DFT results

We ran PET-OMat-S (machine-learned potential) on Ca6NiAs2 in P-62m and found that its elastic stiffness c44 is 21.74 GPa, its Poisson's ratio (Voigt–Reuss–Hill average) is 0.277, its longitudinal sound speed in the polycrystalline material is 4.549 km s⁻¹, its vt (polycrystal) is 2.526 km s⁻¹ and its Debye temperature from elastic constants is 279.8 K.

We ran DFT-r2SCAN on Tl substituting for Cd in BeCd3Se4 in P-43m (1 in 12) and found that its a-axis lattice constant is 5.914 Å, its mean distance between the dopant and its 4 nearest neighbours is 2.841 Å and its volume change per atom is 1.609 %.

When cubic IrSn2(311) in Fm-3m (7.7-Å-thick slab) is calculated with DFT-r2SCAN, the average nearest-neighbor distance ⟨dNN⟩ is 2.652 Å, the slab thickness between the outermost nuclei is 6.613 Å and the separation of the closest pair of atoms is 2.608 Å.

When the point defect H(i)^0 in orthorhombic Al5Ti in Cmmm (36-atom supercell) is calculated with TM, the DOS near EF (about ±0.4 eV) is 0.563 states/eV per atom.

When the point defect Au(i)^0 in tetragonal AuBiSr2 in P4/mmm (32-atom supercell) is calculated with DFT-HSE06, the DOS near EF (about ±0.4 eV) is 0.258 states/eV per atom.

We ran r²SCAN+SOC on the point defect Sb(In)^0 in tetragonal In2SbTi5 in I4/mmm (32-atom supercell) and found that its DOS near EF (about ±0.4 eV) is 0.750 states/eV per atom.

We ran PET-OMAD-S (machine-learned potential) on tetragonal Ge2HfTi2 in P4/mbm and found that its elastic stiffness c44 is 84.14 GPa, its Poisson's ratio (Voigt–Reuss–Hill average) is 0.234, its longitudinal sound speed in the polycrystalline material is 5.290 km s⁻¹, its vt (polycrystal) is 3.117 km s⁻¹ and its Debye temperature from elastic constants is 404.2 K.

We ran DFT-r2SCAN on hexagonal As2NiY2(11-20) in P63/mmc (8.1-Å-thick slab) and found that its valence band maximum below the vacuum level is 3.76 eV.

When tetragonal AgCu5Pt4(101) in P4/mmm (8.1-Å-thick slab) is calculated with optPBE-vdW, the DOS near EF (about ±0.2 eV) is 0.788 states/eV per atom.

We ran DFT-PBEsol on tetragonal ordered Sr0.8Ca0.2O(110) in I4/m (5.6-Å-thick slab) and found that its γ_surf is 0.96 J/m2.

When the point defect Si(C) in trigonal CSeTa2Te in P3m1 (1 of 7 replaced) is calculated with rev-vdW-DF2, the DOS near EF (about ±0.4 eV) is 0.276 states/eV per atom.

When the (0001) surface of Pt3AuSb8 in R-3 (7.5 Å film) is calculated with DFT-HSE06 (remark: doubtful: it includes the strain energy of another functional's geometry), the γ_surf is 1.24 J/m2.

We ran r²SCAN+D3(BJ) on monoclinic Al6P5Sb(100) in C2 (17.7-Å-thick slab) and found that its valence band maximum below the vacuum level is 5.50 eV.

When the point defect Ge(C) (site 4 of 4) in trigonal ordered Ta1.75Nb0.25C in P3m1 (1 of 16 replaced) is calculated with SOGGA (remark: doubtful: it includes the strain energy of another functional's geometry), the ΔE_sub is 4.95 eV.

When the point defect Sc(Ir) (13-fold site) in tetragonal Ir3Si in I4/mcm (1 of 24 replaced) is calculated with MACE-MPA-0 (machine-learned potential), the ΔE_sub is -1.32 eV.

We ran SG4 on monoclinic Sn5SrTe6 in C2/m (remark: doubtful: it includes the strain energy of another functional's geometry) and found that its E_form is -0.49 eV/atom.

When orthorhombic CoMoNi2Si5(100) in Imm2 (5.7-Å-thick slab) is calculated with DFT-HSE06 (remark: doubtful: it includes the strain energy of another functional's geometry), the γ_surf is 1.80 J/m2.

When a thin film exposing the (100) face of AuBaNiSn2 (thickness: approx. 9 Å, indexing: ordered cell, substitution: Ge for outermost Sn) is calculated with DFT-HSE06, the work function is 3.73 eV.

We ran DFT-r2SCAN on the point defect Pt(Co)^0 (site 3 of 5) in monoclinic Co5Pt7 in Cm (36-atom cell, Pt-rich growth conditions) and found that its energy of formation is -0.27 eV.

We ran mBEEF on the point defect H(i)^0 in hexagonal Cu6GaZn in P-6m2 (supercell size: 24 atoms, reference: pure elements) (remark: doubtful: it includes the strain energy of another functional's geometry) and found that its energy of formation is 1.02 eV.

We ran DFT-HSE06 on the (100) surface of FeIr2 in C2/m (9.3 Å film) (remark: not the ground state) and found that its work function is 4.78 eV.

When monoclinic Au2Cu5Pd4 in C2/m is calculated with DFT-PBEsol (remark: without LO-TO splitting), the highest Γ-point phonon frequency is 217 cm⁻¹.

We ran N12-SX on PbCdSn2Se4 in Pmmm and found that its cell volume per atom is 26.6 A^3/atom.

We ran DFT-r2SCAN on the point defect Si(As) (next to 1 Al and 3 Ga) in monoclinic Al2As3Ga3Sb2 in Cm (1 of 9 replaced) and found that its calculated widest gap in the density of states around EF is 1.080 eV and its calculated E_LUMO − E_HOMO is 0.000 eV.